Calculated properties

compound; symmetry; case; functional; remark; result
otherwise clean Si0.5Ge0.5(001)-2×1, strained to the lattice of Si (−2.0%); -; "reaction SiHCl2* → SiHCl* + Cl* (decomposition of an adsorbed fragment; the group's Cl moves to a surface Si atom that is three or more bonds from its site, and its Si atom bonds to a surface Si atom that is two bonds from its site) at the two atoms of one dimer (Si-SiHCl2 and Si-H), 2.36 nm² cell"; RPBE//r2SCAN+rVV10; "r2SCAN+rVV10 missed its lab check on barriers; a state with two lone dangling bonds may have a lower, spin-polarized form; one random arrangement of the alloy"; "forward activation energy 0.77 eV; reverse activation energy 1.11 eV"
rutile titanium(IV) oxide; P42/mnm; Al–H defect pair (Al_{Ti}–H_{i}), charge -1, spin 1/2, about C1 symmetry, nucleus: Al with 6 O at 1.87 to 1.97 Å, part of the defect, 3.49 Å from the atom with the most spin; hybrid DFT (HSE06); the isotropic part lacks core polarization; "isotropic ²⁷Al HFCC 0.14 MHz; b(²⁷Al) = (A∥ − A_iso)/2 0.34 MHz"
otherwise clean Si0.25Ge0.75(001)-2×1; -; band of the Si-H stretch of SiH bonded to two Ge and Si (one mode per cell) at the reacting site before the step H* + H* → H2(g) (at neighbouring atoms of two dimers in one row (Si-H and Si-H)), 2.5 nm² cell; r2SCAN+rVV10; -; "average length of the stretching bonds 1.491 Å; Cartesian interatomic force constant along the bond 16.3 eV/Å²"
O_i in amorphous InGaZnO4; -; at a site where it rests at charge 0 as a peroxide ion, with O bonded to Ga at 2.05 Å, and O bonded to In at 2.15 Å, In at 2.21 Å, In at 2.65 Å; HISS; "a learned potential made the glass; not checked against measurements, and a related check on crystals missed; a single hole may be bound too weakly; one site in one model; includes a lasting rearrangement of the glass"; correlation energy U -1.01 eV
amorphous In-Zn oxide (In:Zn = 5:1); -; "In atom (with a share of the trapped electrons; neighbours O at 2.09, 2.14, 2.16 and 2.33 Å; nearest metal In at 2.95 Å; 2.38 Å from the defect) at an O vacancy holding one H (charge -1; as H on metal; the missing O was bonded to 3 In; nearest metals In at 1.8 Å, In at 2.1 Å, In at 2.4 Å, In at 3.4 Å and In at 3.6 Å)"; DFT (r2SCAN); "such values missed their lab check, which had only other elements; a learned potential made the glass; it may ionize in a larger cell; metals trap two of the electrons, and in HSE06 such forms are almost never as stable as charge +1; the sign means little, as η is near 1"; "¹¹⁵In C_Q 160 MHz; quadrupolar asymmetry parameter ηQ 0.95"
a-InGaO (In:Ga = 3:1); -; "In atom (bonded to 5 O; 3.45 Å from the defect) (the higher in coupling of 2 such) at an O vacancy with one H 3.7 Å away (charge -1; as H on metal; the missing O was bonded to 2 In and 1 Ga; the metals nearest to the vacant site are In at 2.0 Å, In at 2.0 Å, In at 3.4 Å, In at 3.4 Å and In at 3.5 Å)"; DFT (r2SCAN); "such values missed their lab check, which had only other elements; a learned potential made the glass; metals trap two of the electrons, and in HSE06 such forms are almost never as stable as charge +1"; "¹¹⁵In C_Q 278 MHz; quadrupolar asymmetry parameter ηQ 0.35"
amorphous In-Ga-Zn oxide (In:Ga:Zn = 4:1:1); -; "O atom (bonded to 1 In and 2 Zn; 2.51 Å from the defect) at interstitial H (charge -1; as H on metal; nearest metals Zn at 1.8 Å, In at 1.8 Å, Zn at 3.2 Å, Ga at 3.4 Å and Ga at 3.7 Å)"; LAK on r2SCAN geometries; "such values missed their lab check; a learned potential made the glass; usually not the lowest form at this charge; includes a lasting rearrangement of the glass"; oxygen-17 quadrupolar coupling C_Q 4.48 MHz
hydroxylated α-cristobalite SiO2(101) (single silanols, 4.9 OH/nm²); -; "reaction Si-O-H* + LaCp3 → Si-O-La(C5H5)2* + CpH (next cycle's ligand exchange; following O-H* + SiCl4 → O-SiCl3* + HCl and then O-SiCl3* + H2O → O-SiCl2(OH)* + HCl and then O-SiCl2(OH)* + H2O → O-SiCl(OH)2* + HCl and then O-SiCl(OH)2* + H2O → O-Si(OH)3* + HCl; the grafted Si is bonded to one O of the surface), 1.63 nm² surface cell"; rev-vdW-DF2//r2SCAN+rVV10; "r2SCAN+rVV10 missed its lab check on barriers; the path ends above the lowest product, and the step's own rise may be far lower"; largest energy rise from any state to any later state along the reaction coordinate, including product desorption 0.91 eV
scandium trialuminide; Pm-3m; freestanding 0.47 nm (111) film, 2-layer slab at 300 K, current in the [1-21] direction; RPBE on rescaled r2SCAN geometries; not checked against measurements; σ/σ_bulk in the constant relaxation time approximation with τ = τ_bulk 0.662
W-doped MgZnO2 (Pmc2₁), 12.5% W_Zn, 2.6×10²¹ cm⁻³; -; ordered alloy host, neutral periodic dopants, undoped r2SCAN lattice kept, Wyckoff site symmetry m, no SOC; HSE06 on r2SCAN geometries; "not checked against measurements; the host is distorted throughout the cell; another form is close in energy, and other methods may prefer it"; "total magnetization per dopant atom 2 Bohr magnetons; magnetisation projected onto the W atom 1.51 Bohr magnetons; moment carried by the atoms neighbouring tungsten 0.10 Bohr magnetons"
AlF3 + In(CH3)3 → Al(CH3)F2 + In(CH3)2F (gas-phase ligand exchange); -; -; CCSD(T)//ωB97X-D3(BJ); not checked against measurements; heat of reaction ΔH at 298 K 54.8 kJ mol⁻¹
hydroxylated m-HfO2(001) slab with 7.6 bridge-bonded OH per nm² of surface; -; "C atom (in C9H17N2Zr; bonded to 3 H, N and Zr) of the adsorbed product of the step O-H* + ZrCp(NMe2)3 → O-Zr(C5H5)(NMe2)2* + HNMe2, areal coverage of 0.95 per square nanometer"; HSE06 ΔSCF on r2SCAN+rVV10 geometries; "its lab check passed, but had no case like this; the product may have lower forms"; EB(C 1s) (adsorbate-free surface E_vac = 0, calibrated to one experimental line) 291.10 eV
the aqueous cleavage of the Si-O bond of Si(OH)2F-OSiH3 (a cluster model of SiO2) by water; -; 4 further explicit waters, in pure water, an alternative to the lowest path found, associative path; r2SCAN-D4/SMD//B3LYP-D4; this method missed its lab check; maximum Gibbs energy rise from the reactants or any minimum to a later transition state at 25 °C 54.1 kJ mol⁻¹
dissociation of adsorbed RhCl(CO)2 into adsorbed Rh(CO)2 and Cl on C2H5-precovered Rh(111) (5.0 C2H5 per nm²); -; 1.01 nm² surface supercell; harmonic transition-state theory on RPBE//rev-vdW-DF2; "the layer rearranges into a higher form than its reference, and a lower one may exist; may be too fast, as any rise to the separated fragments isn't counted"; "log10 of the rate constant of the forward reaction in s⁻¹ at 200 °C 11.8; log10 of the rate constant of the forward reaction in s⁻¹ at 300 °C 12.0; log10 of the rate constant of the forward reaction in s⁻¹ at 400 °C 12.2"
wurtzite AlN; P63mc; Ge on Al's site next to interstitial H, charge 0, Cs symmetry, local vibrational mode: the 3rd highest of 3; PBEsol at r2SCAN's lattice; -; harmonic vibrational frequency 1317 cm^-1
beta-gallia; C2/m; Pb atom occupying a Ga lattice site (Pb_{Ga}), 6-fold O-coordinated Ga site, mean distance 2.00 Å, total magnetic moment 0 μB for q = +1 and 1 μB for q = 0; hybrid DFT (HSE06); one charge is never the lowest (negative U); "mass-weighted atomic displacement between the relaxed +1 and 0 charge states 2.41 amu^½ Å; peak atomic displacement for the +1/0 charge-state pair 0.18 Å"
Co(CO)4_ad on the mixed Al–Co termination of CoAl(110) already covered by Co adatoms at an areal density of 17.6 nm⁻²; -; 0.91 nm² surface supercell; r2SCAN+rVV10//rev-vdW-DF2; "the same calculation in rev-vdW-DF2 missed its lab check on clean surfaces; the energy of spin polarization is rev-vdW-DF2's; an adsorbed state may be short-lived; it may split as it lands; the slab's lower magnetic state isn't used"; E_ads (negative if bound) -5.22 eV
reaction Ni(dmap)2(g) + Al(CH3CH(CH2)CH3)3(g) → NiAl(s) + 2 CH3N(CH3)CH2C(CH3)O(g) + 3 CH3C(CH2)CH3(g) + 5/2 H2(g); -; dmap: 1-dimethylamino-2-propoxide; RPBE//rev-vdW-DF2; this method missed its lab check, putting depositions too far uphill; "ΔE_elec of reaction 0.27 eV; ΔrG at 200 °C, pi = 1 bar for every gas -4.84 eV; ΔrG at 300 °C, pi = 1 bar for every gas -5.74 eV; ΔrG at 400 °C, pi = 1 bar for every gas -6.65 eV"
O_i in a-In-Ga-Zn-O (In:Ga:Zn = 1:2:1); -; at a site where it rests at charge 0 as a peroxide ion, with O bonded to Ga at 1.87 Å, Zn at 2.22 Å, and O bonded to Zn at 1.96 Å, In at 2.15 Å, Fermi level at the conduction band minimum, against ½O2; HISS; "a learned potential made the glass; not checked against measurements, and a related check on crystals missed; one site in one model; includes a lasting rearrangement of the glass"; formation energy in charge state -2 -2.20 eV
HfS2 (P-3m1) with Br on 5.56% of the S sites (1.7×10²¹ cm⁻³); -; bulk layered crystal, periodic array of neutral dopants, at the undoped r2SCAN+rVV10 lattice, no spin-orbit coupling; LAK on r2SCAN+rVV10 geometries; not checked against measurements; "ΔE_VBM (doped minus undoped, host cores aligned) -0.130 eV; VBM spectral weight 92 %; fraction of the valence band edge state on bromine 2.2 %; dopant-induced CB edge shift (host-core reference) -0.029 eV; retained spectral weight at the conduction band minimum (CBM) 96 %; CBM weight on Br 0.3 %"
gaseous MgC18H40N2Si2 in the saturated vapor over solid Mg2(C9H20NSi)4 (C9H20NSi has SMILES C[Si](C)(C)[N-]C1CCCCC1); -; molecular solid crystallizing in P-1, primitive cell containing 1 formula unit; PBE0-D4//rev-vdW-DF2; "the same calculation in rev-vdW-DF2 missed its lab check on differences between like compounds; melting and decomposition are ignored; this method overstates metal-organics' vapor pressures, on average over tenfold; a very soft mode may overstate the entropy and pressure"; mol. frac. at temp. where VP is 1 Torr 0.40
the gas-phase dissociative ionization e⁻ + Ti(OMe)3(SMe) → Ti(OMe)3 + SMe⁺ (rearranged) + 2 e⁻; -; -; PBE0-D3(BJ)//ωB97X-D3(BJ); not checked against measurements; 0 K thermochemical limit for the reaction 10.82 eV
the reaction HCOOH* → COOH* + H* on Ir(211) precovered with 9.1 CO per nm²; -; 1.09 nm² cell; RPBE//rev-vdW-DF2; any barrier to entering the layer is left out; transition-state energy relative to the gas-phase reactant 1.44 eV
bare (110)-oriented tungsten surface; -; "C atom (in C6H14N; bonded to H, N and 2 C; one of 2 alike) of the adsorbed product of the step SiH3(NiPr2) → SiH3* + NiPr2*, areal coverage of 0.88 per square nanometer"; r2SCAN on r2SCAN+rVV10 geometries; the product may have lower forms; "atoms-in-molecules (AIM) charge on C in the ground state 0.35 e; Bader charge of C with the core hole (hole charge included) -0.72 e; screening electrons gained by the adsorbate with the core hole (Bader count, which overstates charge transfer) 0.55"
carbon; Fd-3m; C-site Al impurity at the 90-degree Shockley partial dislocation, Burgers vector 1/6⟨112⟩, line along ⟨110⟩, glide plane (111), core structure: glide set, with the double-period reconstruction, one defect per 10.1 Å of line; DFT (r2SCAN); -; "Al nearest-neighbour distance at the dislocation core (q = -1) 1.81 Å; q_Löwdin(Al) at the dislocation core, defect charge q = -1 0.98 e; core-centre distance of the minimum-energy site, charge -1 2.4 Å; Voronoi excess volume, before segregation, of its most favourable core site at charge -1 11.8 %"
ordered Hf0.5Zr0.5O2; Cmmm; Re atom occupying a Hf lattice site (Re_{Hf}); DFT (r2SCAN); -; Bader charge of the Re atom in charge state -3 1.37 e
Ag at the Σ13 (31-40)[0001] symmetric tilt grain boundary in hcp Ru; -; 0.83 nm² per solute atom; DFT-PBEsol; the same calculation in r2SCAN missed its lab check; min E_seg vs. substitutional solute in bulk Ru (E_seg < 0: segregation favored) -1.13 eV
dipalladium silicide; P-62m; Fe2P-type, uniaxial tension along [2-1-10], other stress components relaxed; RPBE; the same calculation in r2SCAN missed its lab check; ideal tensile strength (ITS, first local maximum in true stress) 5.98 GPa
bare Al(111); -; N atom (bonded to 4 Al of the surface) of reacted NF3 (split into N (on Al) and 3 × F (on Al)), coverage 0.91 per nm²; RPBE ΔSCF on r2SCAN+rVV10 geometries; "its lab check passed, but had no case like this; other products may be lower"; N 1s core-level binding energy relative to EF (calibrated against one experimental peak) 396.48 eV
shorted ferroelectric capacitor with P4mm PbZr0.5Ti0.5O3(001) meeting the terminal Ir plane of IrAl(001) at both interfaces; -; 16 cation planes thick, ending in (Zr,Ti)O2 below and PbO above, ordered alloy, CsCl-type IrAl strained to fit the film, abrupt single-domain model, polarized toward the top interface; LDA on r2SCAN+rVV10 geometries; "the same calculation in HSE06 missed its lab check; the electrode is strained by up to 5.7%; sensitive to the k-mesh"; "Φn (P pointing away from the interface) 0.97 eV; Φn (P pointing toward the interface) 0.89 eV; hole Schottky barrier height with polarization pointing away from the interface 1.37 eV; EF − EV at the interface that the polarisation points towards 1.45 eV"
amorphous In-Ga-Zn-O (In:Ga:Zn = 2:3:1); -; O atom (bonded to 3 Ga at 1.87 to 1.98 Å), quenched, defect-free, sample ID 5; HSE06 on r2SCAN geometries; "such values missed their lab check; a learned potential made the glass"; oxygen-17 quadrupolar coupling C_Q 4.06 MHz
ordered ZnSe0.25S0.75; P-43m; H atom occupying a S lattice site (H_{S}), alloy with ordered site occupancies; DD-RSH-CAM; -; "nearest-neighbor H-Zn distance (charge state +1) 1.76 Å; H dopant offset from the lattice site at q = +1 0.81 Å; nearest-neighbor H-Zn distance (charge state -1) 1.69 Å; H dopant offset from the lattice site at q = -1 1.22 Å"